DFT results

crystal; symmetry; case; functional; remark; result
a-Si₃N₄ with 4.3 NH₂/nm² and 4.3 NH/nm²; -; "methoxo(methyl)bis(methylcyclopentadienyl)hafnium adsorbed on a full inhibitor layer of butanal (bound by butanal → C4H8O*; 0.9 per nm²), 1.16 nm² surface unit cell"; transition-state theory on rev-vdW-DF2//r2SCAN+rVV10; "not checked against measurements; one patch of a glass that a learned potential made; the slab has a lower form; with estimated vibrations"; "Arrhenius Ea for molecular desorption at 250 °C 0.87 eV; log10 of the first-order rate constant for molecular desorption in s⁻¹ at 150 °C 8.3; log10 of the first-order rate constant for molecular desorption in s⁻¹ at 250 °C 10.4; log10 of the first-order rate constant for molecular desorption in s⁻¹ at 350 °C 11.7"
Si(111) with a monolayer of F (one on each outermost Si atom); -; etch step (*Si)3SiF + H2O(g) → (*Si)3Si(OH) + HF(g) (H2O replacing F), 1.15 nm² supercell; RPBE//r2SCAN+rVV10; not checked against measurements; "ΔE_ads prior to reaction (< 0 when bound) 0.27 eV; E(separated products) − E(separated reactants) 0.33 eV; reaction energy before product desorption (relative to isolated reactants) 0.52 eV; desorption energy of the gas-phase product -0.19 eV"
SiO₂ on the basal planes of 4H-SiC; -; "C atom (bonded to 1 H at 1.12 Å and 3 Si at 1.91 to 1.96 Å; bonded to the added H; 0.5 Å into the 4H-SiC from the interface at the C face (000-1) of 4H-SiC) at interstitial H (charge +1; at the interface at the C face (000-1) of 4H-SiC) in a stack"; PBEsol ΔSCF on HSE06 geometries; "atoms' shifts narrowly missed their lab check; one small model of the interface"; "C 1s binding energy minus its average over interior sites of the 4H-SiC without the defect 1.91 eV; initial-state component of the C 1s binding-energy shift, referenced to the average peak position inside pristine 4H-SiC 1.76 eV; C 1s binding energy shift due to final-state effects, relative to the average inside the 4H-SiC with the defect absent 0.15 eV"
NH-terminated TiN(111) (a full NH monolayer on the sites of the next N layer); -; reaction N-H* + MoCl5 → N-MoCl4* + HCl, 0.93 nm² surface unit cell; RPBE//r2SCAN+rVV10; "r2SCAN+rVV10 missed its lab check on barriers; a lower path may exist; crowded by its periodic images; the adsorbed molecule is an ion"; activation energy from the adsorbed state 1.70 eV
HfZrO4; Pc; Al on Hf's site, polar orthorhombic phase, Hf and Zr in alternate (001) planes, charge +1, spin 1, about C1 symmetry, nucleus: O with 2 Hf at 2.09 to 2.19 Å, 1 Zr at 2.23 Å and 1 O at 2.26 Å, 4.97 Å from the atom with the most spin; hybrid DFT (HSE06); a lower, rearranged state exists; "isotropic ¹⁷O hyperfine constant A_iso -29.1 MHz; uniaxial hyperfine constant b of the oxygen-17 nucleus (A∥ = a + 2b) -28.7 MHz; ¹⁷O quadrupole coupling constant -4.59 MHz; asymmetry of the EFG tensor 0.11; Voronoi atomic spin population ρ 0.349 electrons; s-orbital spin population in the atom's PAW sphere 0.010 electrons"
Si adatom on Si-terminated fluorite CoSi2(311); -; non-reconstructed surface, lowest-γ termination; DFT (PBEsol); "not checked against measurements; this ideal face wouldn't be stable in equilibrium"; 300 °C effective formation energy referred to the bulk crystal at stoichiometry -0.39 eV
single Si atom adsorbed on the fcc Cu(100) surface in each periodic cell; -; slab supercell with a 102 Å² surface area per side; r2SCAN + Boltzmann transport; this method missed its lab check; "degree of diffuse electron scattering, 1 - p (0 when purely specular) 0.524; resistivity increase due to surface scattering times film thickness, per surface, for thick films 5.99 μΩ cm nm; non-specular (diffuse) scattering cross section per defect 53.0 Å²; defect contribution to resistivity times film thickness, relative to the clean surface and normalized to 1 defect/nm² 6.05 μΩ cm nm"
reaction Rh(cod)(Cp)* + O* → Rh(cyclo[CCHCHCHCH])(cod)* + OH* on Rh(111) precovered with 7.6 O per nm²; -; 1.57 nm² cell, cod: 1,5-cyclooctadiene; harmonic transition-state theory on r2SCAN+rVV10//rev-vdW-DF2; "the same calculation in rev-vdW-DF2 missed its lab check on clean surfaces' barriers; the layer rearranges into a higher form than its reference, and a lower one may exist; the search may have missed a lower arrangement of the layer; the slab's lower magnetic state isn't used; may be too fast, as any rise to the separated fragments isn't counted"; "log10 of the forward rate coefficient in s⁻¹ per surface site at 200 °C, for unit coverages of the reactants 8.1; log10 of the forward rate coefficient in s⁻¹ per surface site at 300 °C, for unit coverages of the reactants 8.9; log10 of the forward rate coefficient in s⁻¹ per surface site at 400 °C, for unit coverages of the reactants 9.5"
the gas-phase oxidative addition Rh(Me-amd)(CO)2 + HCl → RhH(Me-amd)Cl(CO)2; -; Me-amd: N,N'-dimethylacetamidinate; ωB97X-D3(BJ); "a species has a lower, rearranged form; the path may end in a higher isomer of the product"; "distance in the product between the formerly bonded Cl and H atoms 3.99 Å; MBO(Cl···H) for the cleaved bond in the product 0.06; r_Rh–Cl (new bond, product geometry) 2.45 Å; Mayer bond order between the newly bonded Rh and Cl atoms in the product 0.80; r_Rh–H (new bond, product geometry) 1.54 Å; Mayer bond order between the newly bonded Rh and H atoms in the product 0.86"
wurtzite AlN doped with Zr (6.25% of cation sites), charge-compensated by cation vacancies (2.08% of cation sites); -; (0001) film, 0% biaxial strain, one Al₄₄Zr₃N₄₈ SQS; r2SCAN+rVV10; -; "density 3.467 g/cm³; effective polar phonon frequency normal to the c axis 653 cm⁻¹; effective polar-mode frequency along the c-axis 521 cm⁻¹"
Al3Sc; Pm-3m; Ti migration by the vacancy mechanism, on Al's site, paired with a vacancy of Al; DFT (r2SCAN); "this method missed its lab check; an upper bound"; activation energy for diffusion with a frozen-in vacancy concentration 1.17 eV
a-InGaZnO₄ obtained at a quenching rate of 3 K ps⁻¹; -; "O atom (bonded to 2 In, 1 Ga and 1 Zn; 3.83 Å from the defect) at interstitial H (charge +1; as a hydroxyl; nearest metals In at 2.6 Å, Zn at 2.6 Å, In at 2.6 Å, Ga at 2.7 Å and Zn at 2.9 Å)"; DFT (r2SCAN); "such values missed their lab check; a learned potential made the glass; includes a lasting rearrangement of the glass"; "¹⁷O quadrupolar coupling constant C_Q -2.42 MHz; asymmetry ηQ of the quadrupole coupling tensor 0.76"
amorphous SiO2 with one OH group to six Si (modelled as Si36O75H6); -; reaction Si-OH + H2O → Si-OH + H2O of one molecule with one Si-OH bond, at one 1.62 Å bond picked as typical, with the attacked Si bonded to 4 O, and the leaving O to 1 H and 1 Si at an angle of 118° to the bond; rev-vdW-DF2 on r2SCAN+rVV10 geometries; "the same calculation in r2SCAN+rVV10 missed its lab check on reaction energies; the glass is a bond-switching model; an exchange, so it measures only a rearrangement of the glass"; E_products − E_reactants (free molecule and empty glass as reactants, byproduct removed to the gas phase) 0.01 eV
the gas-phase ion-pair formation e⁻ + InCl2(OH) → InCl(OH)⁺ + Cl⁻ + e⁻; -; -; r2SCAN-D4//ωB97X-D3(BJ); not checked against measurements; thermochemical reaction threshold ΔE(0 K) 8.10 eV
a free-standing (001) film of 6 cation layers cut from antipolar orthorhombic (Pbca) HfO2; -; indexed on a 10.0 × 5.2 × 5.0 Å cell, at -1.5% biaxial strain, bare; r2SCAN+rVV10; "not checked against measurements; the k-mesh can miss a band edge"; "ionisation potential averaged over the two faces 7.03 eV; depth of the conduction band minimum below the vacuum level, averaged over both faces 2.95 eV; theoretical band gap Eg (counting any surface states) 4.09 eV"
CH₂OH on the (111) surface of molybdenum; -; -; rev-vdW-DF2; this method missed its lab check; formation energy taking CH₄(g), H₂O(g) and H₂(g) as reference states 0.50 eV
surface reaction NiCl₂* + SiH₃* ⟶ NiCl* + SiH₃Cl* on the Ni/Si-terminated NiSi(111) slab; -; -; harmonic transition-state theory on optB88-vdW//rev-vdW-DF2; "the same calculation in rev-vdW-DF2 missed its lab check on barriers; a lower minimum lies just before the saddle; further bonds break past the saddle"; "log10 of the forward rate coefficient in s⁻¹ per surface site at 200 °C, for unit coverages of the reactants 7.7; log10 of the forward rate coefficient in s⁻¹ per surface site at 300 °C, for unit coverages of the reactants 8.6; log10 of the forward rate coefficient in s⁻¹ per surface site at 400 °C, for unit coverages of the reactants 9.1"
H interstitial in amorphous In-Ga-Zn-O (In:Ga:Zn = 1:1:4); -; charge +1, hydroxyl O bonded to Ga at 1.87 and 1.94 Å, next O at 1.75 Å from H; DFT (r2SCAN); "a learned potential made the glass; this method's wavenumbers just missed their lab check"; "ω(O-H), harmonic stretch 3210 cm⁻¹; d_O-H 0.990 Å; Bader charge of the hydrogen atom 0.64 e"
polar orthorhombic (Pca21) ZrO₂; -; (111)-oriented layer strained biaxially by 0%, whole-crystal polarization flip in which oxygen goes through the planes of metal atoms, by way of Pbcm; DFT (r2SCAN); "the same calculation in r2SCAN+rVV10 missed its lab check; real films switch at far lower fields"; "intrinsic coercive field from the maximum slope of the switching path, forward 14.7 MV/cm; homogeneous-switching coercive field from the path's steepest slope, backward 14.7 MV/cm"
Y/Nb co-doped tetragonal Hf₀.₅Zr₀.₅O₂ (P42/nmc) with 12.5% Y and 12.5% Nb on the cation sites; -; stress-free, Hf₁₂Zr₁₂Y₄Nb₄O₆₄ SQS supercell, one configuration; r2SCAN+rVV10; -; "average effective coordination number of Nb 4.3; average bond distance of Nb to its bonded neighbors 1.917 Å; average effective coordination number of O 3.1; average bond distance of O to its bonded neighbors 2.127 Å"
substrate-free brookite-type TiO₂ film ((100) orientation, 5 cation layers); -; indices based on a 9.2 × 5.4 × 5.1 Å unit cell, bare surfaces; r2SCAN+rVV10; not checked against measurements; "⟨d_bond⟩ in cation layer 1 from the higher-E_vac face 1.862 Å; ⟨d_bond⟩ in cation layer 2 from the higher-E_vac face 1.942 Å; ⟨d_bond⟩ in cation layer 3 from the higher-E_vac face 1.944 Å; ⟨d_bond⟩ in cation layer 4 from the higher-E_vac face 1.940 Å; ⟨d_bond⟩ in cation layer 5 from the higher-E_vac face 1.852 Å"
the first transition state in the aqueous cleavage of the Si-O bond of Si(OH)3-OSi(OH)F2 (a cluster model of SiO2) by HF2⁻; -; "3 further explicit waters, etchant at 1 mol/L, associative path; at this point: Si-F forms"; B3LYP-D4/C-PCM; -; "internuclear distance of the scissile Si–O bond to the leaving group 1.681 Å; imaginary frequency magnitude 144 cm⁻¹; length of the forming Si–F bond 2.182 Å; ∠(forming bond, bond to LG) 175 degrees"
SiCl4 adsorbed on bare diamond(100), with symmetric dimers (2×1); -; coverage 0.99 per nm², intact; RPA@PBEsol//r2SCAN+rVV10; "not checked against measurements; at best metastable, as a reacted form is lower in r2SCAN+rVV10"; energy of adsorption, negative when adsorption is favorable -0.30 eV
gaseous OsCp; -; name: (cyclopentadienyl)osmium; ωB97M-V without VV10//ωB97X-D3(BJ); a structure keeps a stray imaginary mode; μ 2.67 D